Calculated properties

Crystal	Symmetry	Case	Method	Remark	Result	experimental value
Nb3Ru2Mo2	R-3m	-	DFT-PBEsol	-	phonon-limited resistivity at 300 K 38.4 μΩ cm	-
LuSbTe	I4/mmm	-	DFT (r2SCAN)	-	shear modulus (Hill average) 35.90 GPa; Young's modulus (Hill average) 91.42 GPa; elastic constant C11 122.2 GPa; elastic constant C12 65.61 GPa; elastic constant C13 27.81 GPa; elastic constant C33 122.4 GPa	-
ordered InP0.5As0.5	P21/m	-	PET-OMAD-S (machine-learned potential)	-	shear modulus (Hill average) 23.43 GPa; Young's modulus (Hill average) 61.17 GPa; Poisson's ratio (Hill average) 0.305; Vickers hardness (empirical estimate) 3.537 GPa; longitudinal speed of sound in a polycrystal 4.030 km/s; transverse speed of sound in a polycrystal 2.133 km/s	-
ordered Na0.5Li0.5SnBr3	R3	in the NaLiSn2Cl6 lattice	HISS+SOC	without LO-TO splitting	highest zone-center phonon 252 cm⁻¹	-
ScAg2Al3	P6/mmm	-	PET-OMat-S (machine-learned potential)	-	bulk modulus 89 GPa	-
TaRhNi2	P4/mmm	-	DFT (LDA)	-	density of states within about 0.2 eV of the Fermi level 0.367 states/eV per atom; mean Fermi velocity 2.490 10⁵ m/s	-
CuSiO3	Pmma	+1% biaxial strain in the (001) plane, other dimensions held	DFT (LDA)	not the ground state	largest spin moment on one atom 0.640 μB	-
Hf2Zr2C	P-3m1	-	hybrid DFT (HSE06)	-	formation energy -0.43 eV per atom	-
ordered Mg0.25Cd0.75ZnZr	I4mm	-	HSEsol	-	density of states within about 0.4 eV of the Fermi level 0.419 states/eV per atom; energy of mixing from MgZrZn and CdZrZn in the P4/nmm structure -15.07 meV/atom	-
AgNiO2	C2/m	-	OFR2	-	calculated band gap 0.00 eV	-
indium(III) sulfide (In2S3)	R-3	-	WC	-	calculated band gap 0.40 eV	In2S3 (β, I41/amd): band gap 2.0 eV
YAgO	P4/nmm	-	DFT-PBEsol	-	calculated band gap 0.00 eV	-